[r2SCAN+U] Fe2GeO5 [P-1]: net magnetisation per magnetic atom with non-collinear spins allowed = 0.00 μ_B
[r2SCAN meta-GGA] ZrPt3Si [Cmcm]: formation energy = -0.97 eV/atom
[spin-polarised G₀W₀@r2SCAN] alpha-FeBiO3: energy of the lowest unoccupied d state above the CBM (G0W0 from r2SCAN) = 0.00 eV
[r2SCAN meta-GGA] MnAg2BaO6 [P21] (remark: the magnetic order is undecided): largest atomic magnetic moment = 0.80 μ_B, spontaneous magnetization = 0.08 T, absolute spin polarisation at the Fermi level = 73 %, energetic preference for ferromagnetism over the lowest-lying alternative ordering = 0.0 meV per magnetic atom
[r2SCAN meta-GGA] Mn3B [Cmcm]: largest atomic magnetic moment = 2.94 μ_B, spontaneous magnetization = 0.00 T, absolute spin polarisation at the Fermi level = 0.00 %, energetic preference for ferromagnetism over the lowest-lying alternative ordering = -215 meV per magnetic atom
[HSE06 with spin-orbit coupling] InCuGe2As4 [I-4]: minimum direct gap minus fundamental gap from HSE06 with spin-orbit coupling = 0.00 eV, HSE06 energy gap without minus with spin-orbit interaction = 0.08 eV
[r2SCAN meta-GGA] (11-22)-oriented InTiCo2 surface [P63/mmc]: surface energy = 1.84 J/m2
[r2SCAN+rVV10] FeLiSe2 [Pna21]: bulk modulus B = 39 GPa
[PET-OMat, harmonic, on a structure that the potential relaxed and DFT didn't] Cu2SrF6 [Pnma]: MLIP-predicted lowest ω_opt(Γ) (< 0 if imaginary) = 53 cm^-1, ω_max(Γ) (MLIP, no LO-TO splitting) = 510 cm^-1, lowest cell-doubling zone-boundary phonon frequency (MLIP, imaginary modes shown as negative) = 32 cm^-1, imaginary soft-mode frequency from an ML potential (most negative value, 0 if none) = 0 cm^-1, upper limit of the phonon spectrum predicted by an ML potential = 510 cm^-1, first moment of the normalised phonon DOS from a machine-learned potential = 229 cm^-1
[r2SCAN meta-GGA] Ti2SiO6 [P-1]: formation energy = -3.19 eV/atom
[r2SCAN meta-GGA] (001)-oriented Ni5Si surface [Cmmm]: surface energy = 2.47 J/m2
[r2SCAN meta-GGA] RuInSr3O6 [R-3c]: bulk modulus B = 117 GPa
[HSE06 hybrid DFT] V9Co3Ni4B18N18Cl32 [P3m1]: calculated band gap E_g = 2.28 eV
[r2SCAN meta-GGA] FeMn3BaF11 [C2]: formation energy = -3.05 eV/atom
[r2SCAN meta-GGA] Fe7MoY4Si8 [C2]: net magnetic moment μ = 0.88 μB per atom
[r2SCAN meta-GGA] AlInTe3 [Cc]: mass density = 4.97 g/cc, formation energy with respect to competing phases = 3 meV atom⁻¹, cohesive energy (E_coh) = 3.07 eV/atom
[r2SCAN meta-GGA] MnAlO2 [R-3m]: V/N = 10.2 Å³ per atom
[r2SCAN meta-GGA] FeSi3 [Cmcm]: V/N = 13.2 Å³ per atom
[r2SCAN meta-GGA] LaTa5N4 [P63/mmc]: calculated band gap E_g = 0.00 eV
[r2SCAN meta-GGA] Cu2TiO4F2 [C2/c], no spin: formation energy = -1.75 eV/atom
[r2SCAN meta-GGA] TiAl2MgO6 [R-3]: net magnetic moment μ = 0.00 μB per atom
[GW (G₀W₀@HSE06)] Na2CdSiO4 [Pc]: calculated band gap E_g = 5.91 eV
[PBEsol+DMFT at 600 K] FeMgO2 [Fddd]: fraction of states at the poorer edge of the gap from a single magnetic species in dynamical mean-field theory = 87 %
[r2SCAN meta-GGA] Nb5Os3K8O24 [I4/mmm]: net magnetic moment μ = 0.07 μB per atom